compound & space group & case & theory & remark & energy of substitution [eV] \\
\hline
Zr2NbC2N & P-3m1 & Ta substituting for Nb, 1 in 4 & r²SCAN+SOC & - & -0.12 \\
cubic YGa₃N₄ & P4̄3m, cubic & substitutional Co on the Y site, 1-in-4 replacement & PET-OMat-S (machine-learned potential) & - & 3.72 \\
In2BAs3 & P3m1 & Sn substituting for B, under +3% of biaxial strain in the (0001) plane (on the ordered crystal's own axes), 1 in 4 & SevenNet-0 (machine-learned potential) & doubtful: the cells may differ in a second way, such as a distortion that only some of them made, so their differences needn't come from the stated change & -2.97 \\
Hf3ZrSe5Te3 & Pm & Cl substituting for Se (site 2 of 5), 1 in 10 & PBE & doubtful: it includes the strain energy of another functional's geometry & -0.40 \\